Computed values

1. orthorhombic AuCuS in Cmcm, temperature: 100: r2SCAN lattice thermal conductivity along c at 100 K by the Boltzmann equation in r2SCAN 11.05 W/(m K)